DFT results

AcTe2Tl (Fm-3m) | r2SCAN+rVV10 | volume 33.1 Å^3/atom
CuI, doped with 10^15 cm⁻³ S, grown at 350 °C with anion share 0.6 | HSE (33% exact exchange) defect energies with mass action | log₁₀(p/cm⁻³) 19.44 | common logarithm of the compensating charge per cubic centimetre 14.41 | log10 of the solubility limit in cm⁻³ 19.17 | thermodynamic supersaturation -0.521 eV
3C-SiC:OV⁰ with side C/C/C and strain (%) = (−1.5, −1.5, +1) | r2SCAN with broken-symmetry determinants | triplet-to-singlet excitation energy 0.19 eV
Ba2Mg4Bi3Sb (P3m1) | hybrid DFT (HSE06) | calculated E_g^dir 1.29 eV | mass per unit volume 5.52 g/cc | energy above the lowest-energy combination of other phases 1 meV/atom
Ba3O4Ra (Pm-3m) | DFT (r2SCAN) | mass per unit volume 6.66 g/cc | energy above the lowest-energy combination of other phases 8 meV/atom | cohesive energy E_c 5.06 eV atom⁻¹
CsRh2Se2 (I4/mmm) | DFT (PBE) | volume 24.7 Å^3/atom
SnSe with 10^18.64 lithium dopant atoms per cubic centimetre, synthesized at 283 °C with the anion share set to 1 | r2SCAN | log₁₀(p/cm⁻³) 19.31 | log10 of the solubility limit in cm⁻³ 19.44 | thermodynamic supersaturation -0.115 eV
Si: the Si(001) surface with 2 P and 2 H added, structure 7e225c | DFT (r2SCAN) | E − E_start 0.18 eV